Simulation summary

Formula	Space group	System	Theory	Remark	Result
amorphous In-Ga oxide (In:Ga = 2:1)	-	O atom (bonded to 2 In and 2 Ga; 2.80 Å from the defect) at an O vacancy holding one H (charge +1; as H on metal; the missing O was bonded to 2 In and 1 Ga; nearest metals Ga at 1.9 Å, In at 2.3 Å, In at 2.6 Å, In at 3.2 Å and In at 3.4 Å)	HSE06 on r²SCAN geometries	such values missed their lab check; a learned potential made the glass	quadrupole coupling C_Q of ¹⁷O -4.07 MHz
cubic yttria	No. 206	Ca–vacancy complex (Ca_{Y}–V_{O}), charge 0, spin 1/2, on the Y site with 6 O at a mean 2.28 Å, about C1 symmetry, nucleus: Ca with 5 O at 2.27 to 2.36 Å, part of the defect, 4.22 Å from the atom with the most spin	PBEsol on HSE06 geometries	-	quadrupole coupling eQVzz/h of ⁴³Ca -4.49 MHz; net spin on the atom (in its Voronoi cell) 0.136 electrons
a 6-layer stack of WSe2 in AbA CaC AbA BcB CaC AbA stacking	-	sites lettered from the bottom, anions in capitals	rev-vdW-DF2 with spin-orbit coupling	not checked against measurements	share of the valence band maximum on layer 6 from the bottom 99 %; conduction band minimum relative to the vacuum above (at 0.56 of the way from Γ to K) -4.290 eV; share of the conduction band minimum on layer 1 from the bottom 14 %; share of the conduction band minimum on layer 2 from the bottom 40 %; share of the conduction band minimum on layer 3 from the bottom 30 %; share of the conduction band minimum on layer 4 from the bottom 12 %
As-vacancy defect near the interface of pseudomorphically strained Al₀.₂₅Ga₀.₇₅As on GaAs(001)	-	0.7 Å into the GaAs from interface 1, at a site bonded to 4 Ga	HSE	one site in one model; a metastable level; this method missed its lab check	transition level above valence band of Al0.25Ga0.75As (+1/0) 0.89 eV; transition level below conduction band of Al0.25Ga0.75As (+1/0) 0.69 eV; transition level above valence band of GaAs (0/-1) 0.59 eV; transition level below conduction band of GaAs (0/-1) 0.66 eV; transition level above valence band of Al0.25Ga0.75As (0/-1) 0.73 eV; transition level below conduction band of Al0.25Ga0.75As (0/-1) 0.84 eV
wurtzite GaN doped with 16.7% Fe on the cation sites	-	stress-free, one quasi-random Ga40Fe8N48 cell	LDA	not checked against measurements; an electronic state is unsure	lattice constant a 3.145 Å; lattice constant c 5.146 Å
Ga_Mo point defect in suspended monolayer 2H-MoSe₂	-	-	rev-vdW-DF2	-	most stable charge with Fermi level in mid gap 0.00 e
pristine (101̄0)-oriented slab of wurtzite-phase ZnO	-	surface Zn atom (bonded to 3 O, and to N of the adsorbate; 0.1 Å above the adsorbate-free surface's top heavy atom) beside the adsorbed product of the step SiH3* → SiH2* + H* (earlier: SiH3(NiPr2) dissociates at its bond to NiPr2), coverage 0.75 per nm²	r²SCAN ΔSCF on r²SCAN+rVV10 geometries	its lab check passed, but had no case like this; its calibration, in a metal, may not carry over; the product may have lower forms	core-level Zn 2p3/2 binding energy (from the vacuum level of the adsorbate-free surface, calibrated to one measured line) 1025.98 eV
gallium antimonide	No. 216	in compression along [111], other stresses relaxed	r²SCAN	-	transverse strain (along [1-10], at 12% compressive strain) 3.2 %; transverse strain (along [1-10], at 14% compressive strain) 3.8 %
m-hafnia	-	N–Li complex (N_{O}–Liᵢ), charge -1, spin 1/2, on the O site with 4 Hf at a mean 2.20 Å, about C1 symmetry	DD-PBE0 on HSE06 geometries	this charge is never the stable one	net spin on all the Hf atoms 0.54 electrons; net spin on all the Li atoms 0.16 electrons; net spin on all the N atoms 0.00 electrons; net spin on all the O atoms 0.30 electrons
Ta at the Σ11 (332)[1-10] symmetric tilt grain boundary in fcc Cu	-	substituting on the most open Cu site, one solute atom per 1.20 nm²	r²SCAN	this method missed its lab check	segregation energy from a substitutional site in bulk Cu (negative if bound) -0.42 eV
Te-substituted 2H-MoS₂ (P63/mmc, 2.08% of S replaced, N_Te = 7.7×10²⁰ cm⁻³)	-	bulk layered crystal, periodic array of neutral dopants, at the undoped r2SCAN+rVV10 lattice, no spin-orbit coupling	r²SCAN on r²SCAN+rVV10 geometries	the same calculation in HSE06 missed its lab check	calculated change in the band gap on doping (between the host-like band edges) -0.034 eV
monolayer of MoS2	-	one impact of a neutral 5 eV O atom, incident along the normal, aimed at a point 0.1 Å from the highest Mo atom, on a line that passes 1.77 Å from S at the top and 1.80 Å from S at the top, slab at 0 K, depths below the host's highest atom, negative above it	r²SCAN molecular dynamics	the total energy wasn't well conserved; one trajectory, not a mean	kinetic energy of the projectile (at 1.2 fs) 5.05 eV; kinetic energy of the projectile (at 9.2 fs) 5.07 eV; kinetic energy of the projectile (at 17.3 fs) 4.85 eV; kinetic energy of the projectile (at 25.8 fs) 4.13 eV; kinetic energy of the projectile (at 35.2 fs) 3.10 eV; kinetic energy of the projectile (at 50 fs) 1.66 eV
adsorbate-free Ni(111) surface	-	ordered monolayer of the amine C18H39N (R-NH2 → RNH2*, R = octadecyl), 4.81 molecules per nm², 1 per cell	optB88-vdW on rev-vdW-DF2 geometries	not checked against measurements; noisy by about 0.05 eV	work function of the uncoated surface 5.39 eV
alpha-Ga2O3	R-3c	interstitial Si, charge +4	PBEsol (partly with r²SCAN force constants) + T-matrix	not checked against measurements; the defect's scattering is probably a little low; a charged defect's resonance can depend on the cell's size	lowest resonant phonon-scattering frequency (sharp or broad, from the scattering phase shifts) 3.1 THz
chromium-doped GaN, rocksalt phase, doping level 8.33% of cation sites	-	stress-free, one quasi-random Ga44Cr4N48 cell	r²SCAN+rVV10	an electronic state is unsure	effective coordination number of Ga 6.0; mean bond length of Ga 2.104 Å; effective coordination number of Cr 6.0; mean bond length of Cr 2.101 Å; effective coordination number of N 6.0; mean bond length of N 2.103 Å
Y₂Si₂O₇ glass	-	one H2 molecule, at one cell's bottleneck, in a ring of 3 Y, 2 Si and 5 O atoms, centred 1.8 Å from the nearest atom of the undisturbed glass, closest contact H to O 1.93 Å	PBE0-D3(BJ) on r²SCAN+rVV10 geometries	not checked against measurements; a learned potential made the glass; bonds of the glass change	barrier to permeation (highest point of the easiest path through the glass, relative to the free gas) 1.31 eV; barrier to diffusion (highest point of the easiest path through the glass, relative to the lowest site) 1.43 eV
rutile SnO2	P42/mnm	Hg on Sn's site, charge 0, spin 1, about D2h symmetry, nucleus: Sn with 6 O at 2.04 to 2.07 Å, 3.23 Å from the atom with the most spin, mean of 2 alike	HSE	the isotropic part lacks core polarization	isotropic ¹¹⁹Sn hyperfine coupling a 129 MHz; axial ¹¹⁹Sn hyperfine coupling b (A∥ = a + 2b) -1.40 MHz
initially bare α-Al₂O₃(11̄02) with 4.1 × 10¹⁴ O atoms/cm² each replaced by 2 Cl	-	reaction O(surface) + 2 HCl(g) → 2 Cl(surface) + H2O(g), 1.22 nm² cell	r²SCAN+rVV10	not checked against measurements; a rebuilt layer, which a real surface needn't reach	mean reaction energy (from zero up to this coverage) -1.17 eV; mean reaction energy (from 1.6 per nm² up to this coverage) -1.10 eV
amorphous 5:1:6 indium-gallium-zinc oxide	-	O atom (bonded to 2 In, 1 Ga and 1 Zn; to 1 In, 1 Ga and 1 Zn without the defect; 3.62 Å from the defect) at interstitial H (charge -1; as a hydroxyl; nearest metals In at 2.6 Å, In at 2.6 Å, In at 2.6 Å, Ga at 2.7 Å and Zn at 2.9 Å)	HSE06 on r²SCAN geometries	such values missed their lab check; a learned potential made the glass; it may ionize in a larger cell; metals trap two of the electrons, and in HSE06 such forms are almost never as stable as charge +1; includes a lasting rearrangement of the glass	quadrupole coupling C_Q of ¹⁷O 1.49 MHz
amorphous In-Zn oxide (In:Zn = 1:5)	-	Zn atom (neighbours O at 1.90, 1.92 and 2.12 Å; H at 1.73 Å; nearest metal In at 2.77 Å; 1.73 Å from the defect) at an O vacancy holding one H (charge -1; as H on metal; the missing O was bonded to 1 In and 3 Zn; nearest metals Zn at 1.7 Å, Zn at 1.9 Å, In at 2.1 Å, Zn at 2.6 Å and Zn at 2.9 Å)	r²SCAN	such values missed their lab check; a learned potential made the glass; it may ionize in a larger cell; metals trap two of the electrons, and in HSE06 such forms are almost never as stable as charge +1	quadrupole coupling C_Q of ⁶⁷Zn -26.4 MHz; field-gradient asymmetry η 0.60
In(CH₃)₃ + H₂O₂ → In(CH₃)₂(OOH) + CH₄ (gas-phase protonolysis)	-	-	transition-state theory with Eckart tunneling on r²SCAN-D4//ωB97X-D3(BJ)	the same calculation in ωB97M-V missed its lab check on rates	log10 of the rate constant in cm³ molecule⁻¹ s⁻¹ (100 °C, high-pressure limit) -15.1; log10 of the rate constant in cm³ molecule⁻¹ s⁻¹ (200 °C, high-pressure limit) -14.9; log10 of the rate constant in cm³ molecule⁻¹ s⁻¹ (300 °C, high-pressure limit) -14.7; log10 of the rate constant in cm³ molecule⁻¹ s⁻¹ (400 °C, high-pressure limit) -14.6
aluminum arsenide	No. 216	Al recoil, bonded to 4 As, 144-atom cell at 0 K, kicked along [-1 1 0.2], 43° from pointing at a bonded neighbour, on a line that passes 0.6 Å from the Al atom 4.0 Å ahead, one trajectory after a recoil of 10.9 eV	r²SCAN molecular dynamics	-	distance of the struck atom from its site (at 36.42 fs) 2.43 Å; distance of the struck atom from its site (at 55.71 fs) 3.23 Å; distance of the struck atom from its site (at 81.09 fs) 3.82 Å; distance of the struck atom from its site (at 120.01 fs) 4.51 Å; distance of the struck atom from its site (at 183.22 fs) 4.89 Å; distance of the struck atom from its site (at 270.87 fs) 5.08 Å
breaking of the germanium-germanium bond in GeH₂(GeH₃)-GeH₃ (a molecular model of germanium) by the OH⁻ ion in water	-	1 further explicit water, etchant at 1 mol/L, direct path with no adduct	ωB97M-V/C-PCM//B3LYP-D4	this method missed its lab check; with so few waters the separated reactants lie too high, so the etchant seems too reactive	Gibbs energy of the reactant complex relative to the separated reactants (25 °C) 34.2 kJ/mol; Gibbs energy of the intermediate relative to the separated reactants (with the bond broken and a new group on the center, 25 °C) 28.1 kJ/mol; Gibbs energy of the second transition state relative to the separated reactants (H transfer, 25 °C) 73.2 kJ/mol; Gibbs energy of the product complex relative to the separated reactants (25 °C) 33.2 kJ/mol
Pt(MeCp)Me3 adsorbed on bare β-Si3N4(0001)	-	coverage 0.67 per nm², intact	r²SCAN+rVV10	partly dissociated, with a bond stretched by over 18%; the surface is metastable, as it has a lower form; at best metastable, as a reacted form is lower in r2SCAN+rVV10	net Bader charge on the adsorbate -0.11 e; vacuum level shift on adsorption -1.25 eV
TiO₂(101) (anatase, clean surface)	-	surface Ti atom (bonded to 5 O, and to O of the adsorbate; 0.9 Å below the adsorbate-free surface's top heavy atom; one of 2 alike) beside intact adsorbed acetylacetone (enol), coverage 0.86 per nm²	r²SCAN ΔSCF on r²SCAN+rVV10 geometries	its calibration, in a metal, may not carry over; less sure, as electrons probably drifted into a level that the hole pulls down; less sure for a transition metal in a compound	core-level Ti 2p3/2 binding energy (from the vacuum level of the adsorbate-free surface, calibrated to one measured line) 463.27 eV
MoP	P-6m2	free-standing 3.02 nm thick (0001) film, 19 atomic layers, both faces Mo-terminated, with 5.5 O atoms/nm² adsorbed in an ordered layer on the top face, 300 K, current along [11-20]	r²SCAN	not checked against measurements	ballistic conductance per width 21.0 G₀/nm; ballistic conductance per cross-sectional area 0.538 ×10¹⁵ S/m²; ratio to the bulk's ballistic conductance per area 0.897; ratio to the bulk's conductivity (at the same constant relaxation time) 0.633; ratio to the clean film's ballistic conductance (along the same crystal direction) 0.941
RuH(PF₃)₃ adsorbate on the Al/Ru-terminated RuAl(110) facet	-	-	r²SCAN+rVV10//rev-vdW-DF2	the same calculation in rev-vdW-DF2 missed its lab check; some starts fell apart, so it may be short-lived; the slab's lower magnetic state isn't used	formation energy (against Ru(s), HF(g), PH3(g) and H2(g)) -8.99 eV
HCOOH* dissociation to HCOO* + H* on C₂H₅/Ru(0001) with 4.9 C₂H₅ species/nm²	-	1.02 nm² cell	harmonic transition-state theory on RPBE//rev-vdW-DF2	the layer has a lower arrangement that the search missed; the search may have missed a lower arrangement of the layer; the reactant is unbound in this method, so this means little	log10 of the forward rate constant in s⁻¹ (200 °C) 8.7; log10 of the forward rate constant in s⁻¹ (300 °C) 9.5; log10 of the forward rate constant in s⁻¹ (400 °C) 10.0
Ag at the Σ3(110) twist GB in bcc Mo	-	substituting for Mo, 1.19 solute atoms per nm²	r²SCAN	-	shortest Ag-Mo distance 2.71 Å; Bader charge of the Ag solute -0.63 e; expansion normal to the boundary, relative to the clean one 0.00 Å
Ge(001) surface with a 2×1 surface unit cell and H termination	-	reaction Cl(g) + H* → HCl(g) (abstraction by a radical) at a surface Sn atom next to Ge, 2.56 nm² cell	r²SCAN+rVV10	this method missed its lab check on barriers; no saddle was found	activation barrier (from the start of the path) 0.00 eV; overall barrier (largest rise from any state to a later one, desorption included) 0.20 eV
amorphous 3:2:1 indium-gallium-zinc oxide	-	Ga atom (bonded to 4 O; 3.93 Å from the defect) at interstitial H (charge -1; as a hydroxyl; nearest metals Ga at 2.3 Å, Zn at 2.6 Å, In at 2.7 Å, Ga at 2.7 Å and Ga at 3.0 Å)	r²SCAN	such values missed their lab check; a learned potential made the glass; it may ionize in a larger cell; metals trap two of the electrons, and in HSE06 such forms are almost never as stable as charge +1	quadrupole coupling C_Q of ⁷¹Ga -16.9 MHz; field-gradient asymmetry η 0.14
reaction Ti(CH3CH(CH3)O)* → Ti(CH3CH(CH2)O)* + H* on Si/Ti-terminated C54-TiSi2(131) (axes a < b < c)	-	-	harmonic transition-state theory on rev-vdW-DF2	this method missed its lab check on barriers; the barrier may be too low, as DFT didn't follow the whole path	log10 of the forward rate constant in s⁻¹ (200 °C) 7.6; log10 of the forward rate constant in s⁻¹ (300 °C) 8.4; log10 of the forward rate constant in s⁻¹ (400 °C) 9.0; log10 of the backward rate constant in s⁻¹ (300 °C, per site at unit coverages) 10.6